Computed values

| compound | symmetry | case | functional | remark | result |
|---|---|---|---|---|---|
| Be2Zn2STe3 | Pmm2 | - | MACE-MPA-0 (machine-learned potential) | - | average volume per atom 23.9 Å3/atom |
| Ga$_{5}$As$_{2}$Sb$_{3}$ | R3m, No. 160 | (0001) biaxial strain, ε = +0.75% | DFT-r2SCAN | - | average volume per atom 26.7 Å3/atom |
| LaSO | Cmce, No. 64 | - | DFT-HSE06 | - | theoretical lowest direct bandgap 3.135 eV |
| C$_{10}$H$_{2}$F$_{4}$O$_{2}$Te | P$\bar{1}$, No. 2 | - | r²SCAN+D4 | doubtful: it includes the strain energy of another functional's geometry | enthalpy of formation -0.42 eV/atom |
| MnTiCl$_{6}$ | R$\bar{3}$, No. 148 | strained +1.12% in shear between [11$\bar{2}$0] and [0001] | DFT (LDA) | - | maximum atom-resolved spin moment 4.219 μB; E$_{strained}$ − E$_{unstrained}$ 0.274 meV per atom; shear stress 0.381 GPa |
| SrPdSe | I41md | on the lattice of SrPdTe | AM05 | - | theoretical energy band gap 0.00 eV |
| NbCrN | P4/nmm, No. 129 | - | MACE-MPA-0 (machine-learned potential) | - | B$_{0}$ 269 GPa |
| TaIrCuIn | F-43m | - | DFT-PBEsol | - | lowest zone-center optical phonon frequency (negative if imaginary) 106.1 cm^-1 |
| Pb$_{2}$NiO$_{3}$F | P4/nmm, No. 129 | - | r²SCAN+rVV10 | - | mean density of states in a window of roughly ±0.4 eV centred on E$_{F}$ 0.234 states/eV per atom; degree of spin polarisation around E$_{F}$ 51.78 %; maximum atom-resolved spin moment 1.063 μB |
| MnFePdNi | Pmmm, No. 47 | external pressure of 3 GPa | DFT-PBEsol | - | net spin moment 0.00 Bohr magnetons per atom |
| TiCoGe | P63/mmc | - | MACE-MPA-0 (machine-learned potential) | without LO-TO splitting | top zone-centre optical mode 310 cm^-1 |
| Nb$_{2}$Rh | Fmmm, No. 69 | - | TM | - | enthalpy of formation -0.23 eV/atom |